First-principles data

DFT (r2SCAN) predicts that MgNiIn2 (Cmcm, no. 63) has an interband ε_2 at 0.5 eV of 65, an interband ε_2 at 0.75 eV of 45, an interband ε_2 at 1 eV of 32, an interband ε_2 at 1.25 eV of 19, an interband ε_2 at 1.5 eV of 17 and an interband ε_2 at 2 eV of 23.
DFT (r2SCAN) gives YZrP2 (P4/mmm) a C_abs/V of a small sphere in water (400–700 nm) of 14 μm²/μm³ and a C_abs/V of a small sphere in water (700–1350 nm) of 13 μm²/μm³.